Computed values

At the SevenNet-0 (machine-learned potential) level, Cs2USe4 (space group I4/mmm, tetragonal) shows a K0 of 23 GPa.
At the DFT-PBEsol level, LaAsO4 (space group I4_1/amd, tetragonal) (constrained to the LaVO4 lattice) shows a computed lowest direct band-gap energy E_dir of 3.933 eV.
According to DFT (LDA), Xe (space group Fm-3m, cubic) has an average volume per atom of 49.3 Å^3/atom.
According to DFT-PBEsol, Cu7Sn3 (space group C2/m, monoclinic) has a density of states within about 0.2 eV of the Fermi energy of 0.309 states/eV per atom.